dried amorphous SiO2, with strained, exposed Si and 1.4 free OH per nm², reaction SiH3Cl → SiH3* + Cl*, 1.45 nm² cell | ωB97M-V//r²SCAN+rVV10 (remark: not checked against measurements; one patch of a glass that a learned potential made; the slab has a lower form) | reaction energy with the products still adsorbed, referenced to the separated reactants -2.99 eV
surface reaction COH_ads → OH_ads + C_ads over Co(0001) | rev-vdW-DF2 (remark: not checked against measurements) | energy of reaction with all species adsorbed separately -0.03 eV
CH₃CHCHC(CH₃)O(a) → CH₃CCHC(CH₃)O(a) + H(a) on NiAl(110)-Al/Ni | RPBE//rev-vdW-DF2 (remark: not checked against measurements) | energy of reaction with all species adsorbed separately 0.47 eV
otherwise H-terminated Si(001)-(2×1), reaction SiH2(g) → SiH2* (addition to dangling bonds; the Si atom bridges the two sites) at the two atoms of one dimer (bare Si and bare Si), 2.36 nm² cell | HSE06-D3(BJ)//r²SCAN+rVV10 (remark: not checked against measurements; a structure isn't fully relaxed) | reaction energy from separated reactants to product -3.81 eV